Within r²SCAN, TiSn3S8 (R-3m) ((11-20) biaxial strain, ε = -1%) is found to have a lattice strain perpendicular to the (11-20) planes of 0.593 %.